Simulation summary

TiSiO₄ (I4₁md, tetragonal); vdW-DF2 (remark: doubtful: it includes the strain energy of another functional's geometry); mixing energy relative to TiO₂ and SiO₂ in the P42/mnm structure: 78.80 meV per atom